| crystal | symmetry | system | functional | remark | result |
|---|---|---|---|---|---|
| gaseous Me2S2 | - | name: dimethyl disulfide | ωB97X-D3(BJ) | - | charge on each CH3 unit by Hirshfeld partitioning 0.02 e; Hirshfeld charge q(S) per atom -0.02 e |
| clean (110) surface of molybdenum | - | reaction Mo(PhEt)2 → C16H19Mo* + H* (by C-H scission; Mo(PhEt)2 = bis(ethylbenzene)molybdenum) at a full inhibitor layer of pyridine (bound by pyridine → C5H4N* + ½ H2; 4.6 per nm²), less one molecule per cell,, surface cell area 1.54 nm², p = 10 Pa | transition-state theory on rev-vdW-DF2//r²SCAN+rVV10 | not checked against measurements; a spectator ligand has slipped on or left its metal; a structure isn't fully relaxed; with estimated vibrations | log10 of the reactive sticking probability at 250 °C -15.8 |
| underdense amorphous InGaZnO4 of density 4.75 g/cm³ | - | H atom (neighbours In at 1.92 Å (which has 4 O), In at 1.97 Å (4 O); nearest O at 2.69 and 2.72 Å) at an O vacancy holding one H (charge +1; as H on metal; the missing O was bonded to 3 In; nearest metals In at 2.2 Å, In at 2.2 Å, In at 3.0 Å, Zn at 3.2 Å and In at 3.7 Å) | r2SCAN | such values missed their lab check, which had only other elements; a learned potential made the glass | ²H quadrupole coupling constant C_Q 0.048 MHz; asymmetry parameter η of the electric field gradient tensor 0.29 |
| Al3Ni5 | Cmmm | oxygen displaced off-center from the nickel lattice site, the 4h Ni site, with the a axis shorter than b | RPBE | not checked against measurements | relative formation energy of O (most stable site = 0) under extreme Ni-rich conditions, at which a native defect forms at no energy cost 0.00 eV; relative formation energy of O (most stable site = 0) under extreme Al-rich conditions, at which a native defect forms at no energy cost 0.00 eV; formation energy relative to the most stable O site, at the midpoint of the chemical potential range 0.00 eV |